Calculated properties

bilayer of SnSSe (S-Sn-Se from the bottom) midway between AbC AcB and AbC BaC stacking, stacking listed bottom to top, anions in uppercase; r2SCAN+rVV10 (remark: not checked against measurements); stacking energy with respect to AbC AcB 15.25 meV per unit cell; distance from the top atomic plane of the lower layer to the bottom atomic plane of the upper layer 3.225 Å; electrostatic potential jump from the vacuum below to the vacuum above 556.6 mV
bilayer of BiTeCl (Te-Bi-Cl from the bottom) with its upper layer shifted 1/6 of the cell's long diagonal from AbC CbA stacking, sites lettered from the bottom, anions in capitals, AbC AcB is at 1/3; r2SCAN+rVV10 (remark: not checked against measurements); stacking energy with respect to AbC AcB 54.53 meV per unit cell; distance from the top atomic plane of the lower layer to the bottom atomic plane of the upper layer 3.565 Å; electrostatic potential jump from the vacuum below to the vacuum above -1952.1 mV
single-layer SnSe2 capped with an oppositely oriented MgBr2 monolayer in the AbC BaC arrangement, stacking listed bottom to top, anions in uppercase, layers strained to a common in-plane lattice constant; LDA (remark: not checked against measurements); stacking energy with respect to AbC AcB 2.59 meV per unit cell; distance from the top atomic plane of the lower layer to the bottom atomic plane of the upper layer 3.094 Å; electrostatic potential jump from the vacuum below to the vacuum above 158.7 mV; in-plane rigid-layer mode frequency 14.6 cm-1; wavenumber of the rigid-layer breathing mode 28.9 cm-1
bilayer of HfSSe (S-Hf-Se from the bottom) in AbC CbA stacking, stacking listed bottom to top, anions in uppercase; r2SCAN+rVV10 (remark: not checked against measurements); stacking energy with respect to AbC AcB 62.70 meV per unit cell; distance from the top atomic plane of the lower layer to the bottom atomic plane of the upper layer 3.663 Å; electrostatic potential jump from the vacuum below to the vacuum above -117.3 mV
bilayer of BiTeBr (Br-Bi-Te from the bottom) on BiTeBr (Te-Bi-Br from the bottom) in AbC CbA stacking, stacking listed bottom to top, anions in uppercase; LDA (remark: not checked against measurements); stacking energy with respect to AbC AcB 66.86 meV per unit cell; distance from the top atomic plane of the lower layer to the bottom atomic plane of the upper layer 3.586 Å
vertically stacked bilayer of ZrSSe over SnSe2 (ZrSSe ordered S-Zr-Se from below) at the midway point between AbC AcB and AbC BaC stacking, stacking listed bottom to top, anions in uppercase, layers strained to a common in-plane lattice constant; rev-vdW-DF2 (remark: not checked against measurements; sensitive to the choice of valence shells); stacking energy with respect to AbC AcB 6.51 meV per unit cell; distance from the top atomic plane of the lower layer to the bottom atomic plane of the upper layer 3.112 Å
antiparallel bilayer of CdI2-type PbBr2 in AbC CbA stacking, stacking listed bottom to top, anions in uppercase; optB86b-vdW (remark: not checked against measurements; sensitive to the choice of valence shells); stacking energy with respect to AbC AcB 86.11 meV per unit cell; distance from the top atomic plane of the lower layer to the bottom atomic plane of the upper layer 3.774 Å
a bilayer of HfSSe (Se-Hf-S from the bottom) on HfS2 in AbC CbA stacking, sites lettered from the bottom, anions in capitals, strained to a common lattice; LDA (remark: not checked against measurements); stacking energy with respect to AbC AcB 55.56 meV per unit cell; distance from the top atomic plane of the lower layer to the bottom atomic plane of the upper layer 3.453 Å; electrostatic potential jump from the vacuum below to the vacuum above 101.5 mV
antiparallel bilayer of CdCl2 on HfSe2 with its upper layer shifted 1/6 of the cell's long diagonal from AbC CbA stacking, heterostructure strained to a common lattice, labels start at the bottom plane, capital letters mark anions, AbC AcB stacking sits at 1/3; r2SCAN+rVV10 (remark: not checked against measurements); stacking energy with respect to AbC AcB 41.81 meV per unit cell; distance from the top atomic plane of the lower layer to the bottom atomic plane of the upper layer 3.460 Å; electrostatic potential jump from the vacuum below to the vacuum above 62.5 mV
vertically stacked bilayer of HfSSe over HfSe2 (HfSSe ordered Se-Hf-S from below) at the midway point between AbC AcB and AbC BaC stacking, stacking listed bottom to top, anions in uppercase, layers strained to a common in-plane lattice constant; r2SCAN+rVV10 (remark: not checked against measurements); stacking energy with respect to AbC AcB 13.68 meV per unit cell; distance from the top atomic plane of the lower layer to the bottom atomic plane of the upper layer 3.293 Å; electrostatic potential jump from the vacuum below to the vacuum above 67.7 mV
SnSSe stacked AbC BaC on a ZrS2 layer, its S side down and Se side up (S-Sn-Se), stacking listed bottom to top, anions in uppercase, layers strained to a common in-plane lattice constant; r2SCAN+rVV10 (remark: not checked against measurements); stacking energy with respect to AbC AcB 9.57 meV per unit cell; distance from the top atomic plane of the lower layer to the bottom atomic plane of the upper layer 3.083 Å; electrostatic potential jump from the vacuum below to the vacuum above 273.4 mV; in-plane rigid-layer mode frequency 15.2 cm-1; wavenumber of the rigid-layer breathing mode 33.1 cm-1; sheet density of electrons donated by the lower layer to the upper layer 1.12 ×10¹² cm⁻²
an antiparallel bilayer of CdCl2 on SnSe2 in AbC CbA stacking, sites lettered from the bottom, anions in capitals, strained to a common lattice; rev-vdW-DF2 (remark: not checked against measurements; sensitive to the choice of valence shells); stacking energy with respect to AbC AcB 62.02 meV per unit cell; distance from the top atomic plane of the lower layer to the bottom atomic plane of the upper layer 3.722 Å